rev-vdW-DF2 run on surface reaction RuO₄_ads → RuO₃_ads + O_ads on Ru(0001) with 5.9 × 10¹⁴ cm⁻² of preadsorbed NH, 1.02 nm² cell finished: Ru-O distance in the transition state (breaking bond) = 2.26 Å, magnitude of the transition state's imaginary frequency (rigid slab) = 22 cm-1, net Bader charge on the adsorbate in the transition state = -2.18 e, zero-point correction to the forward barrier = -0.01 eV